DFT results

Crystal  Symmetry  Functional  Result
low-temperature tetragonal La2NiO4  -  HSE  net spin moment 0.00 μB per atom
TiWCo6  P4/mmm  r²SCAN  shear modulus μ 104 GPa; Young's modulus of elasticity 273 GPa
MgMo9Zn7Al18Ge (42-1)  P1  r²SCAN  surface energy per unit area 1.74 J m-2
LiTlI4  I-4  r2SCAN+rVV10  average volume per atom 39.9 Å3/atom